1. free-standing (010) slab of antipolar orthorhombic (Pbca) ZrO₂ with 6 cation layers, +1.5% biaxially strained bare slab, indexed to a 10.1 × 5.3 × 5.1 Å cell: r2SCAN+rVV10 (remark: not checked against measurements) average cation Bader charge in cation layer 1 from the surface (averaged over both surfaces) 2.60 e, average cation Bader charge in cation layer 2 from the surface (averaged over both surfaces) 2.68 e, average cation Bader charge in cation layer 3 from the surface (averaged over both surfaces) 2.68 e